{"formula": "monoclinic NH4La(C2O4)(SO4)·H2O", "sg": "P2_1/c, monoclinic", "xc": "r2SCAN+rVV10", "mean net atomic charge of N from Bader analysis [e]": -1.16, "mean net atomic charge of H from Bader analysis [e]": 0.55, "mean net atomic charge of La from Bader analysis [e]": 2.34, "mean net atomic charge of C from Bader analysis [e]": 1.76, "mean net atomic charge of S from Bader analysis [e]": 4.09, "mean net atomic charge of O from Bader analysis [e]": -1.34}
{"formula": "tetragonal CaFeIrP2", "sg": "I-4m2, tetragonal", "xc": "r2SCAN meta-GGA", "mean net atomic charge of Ca from Bader analysis [e]": 1.41, "mean net atomic charge of Fe from Bader analysis [e]": 0.43, "mean net atomic charge of Ir from Bader analysis [e]": -0.73, "mean net atomic charge of P from Bader analysis [e]": -0.55}
{"formula": "monoclinic Y4GaAl", "sg": "C2/c, monoclinic", "xc": "r2SCAN meta-GGA", "mean net atomic charge of Y from Bader analysis [e]": 1.16, "mean net atomic charge of Ga from Bader analysis [e]": -2.17, "mean net atomic charge of Al from Bader analysis [e]": -2.48}
{"formula": "monoclinic BaSbP", "sg": "P2_1/m, monoclinic", "xc": "r2SCAN+rVV10", "mean net atomic charge of Ba from Bader analysis [e]": 1.31, "mean net atomic charge of Sb from Bader analysis [e]": -0.48, "mean net atomic charge of P from Bader analysis [e]": -0.83}
{"formula": "cubic Ac2SeO6", "sg": "Fm-3m, cubic", "xc": "r2SCAN meta-GGA", "mean net atomic charge of Ac from Bader analysis [e]": 2.33, "mean net atomic charge of Se from Bader analysis [e]": 2.85, "mean net atomic charge of O from Bader analysis [e]": -1.25}
{"formula": "cubic Hf2RuRh", "sg": "Fm-3m, cubic", "xc": "r2SCAN meta-GGA", "mean net atomic charge of Hf from Bader analysis [e]": 1.58, "mean net atomic charge of Ru from Bader analysis [e]": -1.62, "mean net atomic charge of Rh from Bader analysis [e]": -1.55}
{"formula": "monoclinic PuCl4 (plutonium tetrachloride)", "sg": "P2/c, monoclinic", "xc": "r2SCAN+rVV10", "mean net atomic charge of Pu from Bader analysis [e]": 2.24, "mean net atomic charge of Cl from Bader analysis [e]": -0.56}
{"formula": "tetragonal PrOsPO", "sg": "P4/nmm, tetragonal", "xc": "r2SCAN meta-GGA", "mean net atomic charge of Pr from Bader analysis [e]": 2.08, "mean net atomic charge of Os from Bader analysis [e]": -0.25, "mean net atomic charge of P from Bader analysis [e]": -0.44, "mean net atomic charge of O from Bader analysis [e]": -1.39}
{"formula": "hexagonal La2ScMg6", "sg": "P6/mmm, hexagonal", "xc": "r2SCAN meta-GGA", "mean net atomic charge of La from Bader analysis [e]": 0.39, "mean net atomic charge of Sc from Bader analysis [e]": 0.45}
{"formula": "KTlIn2I8", "sg": "I-4m2", "xc": "r2SCAN+rVV10", "mean net atomic charge of K from Bader analysis [e]": 0.85, "mean net atomic charge of Tl from Bader analysis [e]": 0.65, "mean net atomic charge of In from Bader analysis [e]": 1.17, "mean net atomic charge of I from Bader analysis [e]": -0.48}
{"formula": "tetragonal Tb2MgPd2", "sg": "P4/mbm, tetragonal", "xc": "r2SCAN meta-GGA", "mean net atomic charge of Tb from Bader analysis [e]": 1.45, "mean net atomic charge of Mg from Bader analysis [e]": 1.03, "mean net atomic charge of Pd from Bader analysis [e]": -1.97}
{"formula": "elpasolite Rb2NaAlF6", "sg": "Fm-3m, cubic", "xc": "r2SCAN meta-GGA", "mean net atomic charge of Rb from Bader analysis [e]": 0.90, "mean net atomic charge of Na from Bader analysis [e]": 0.91, "mean net atomic charge of Al from Bader analysis [e]": 2.63, "mean net atomic charge of F from Bader analysis [e]": -0.89}